GGA-PBEsol gives carbon interstitial solute in the (112)[1-10] symmetric tilt grain boundary of WSi2 with the C11b structure (one solute atom per 0.82 nm²) (remark: not checked against measurements) an interstitial segregation energy from bulk WSi2 at the lowest-energy segregation site (negative if exothermic) of -2.31 eV.
r²SCAN gives interstitial N at the coincidence interface of tetragonal WSi2(110) with Ta-terminated WC-type TaN(0001) (most stable interstitial site, one solute atom per 0.71 nm², matched at 4:9 surface cells, rotated by 0.2°, TaN strained by 3.1% and 2.3%) (remark: not checked against measurements; an idealized interface, with no sites tried inside the TaN) a ΔE_seg (bulk interstitial reference in WSi2, negative = segregation favored) of -4.54 eV.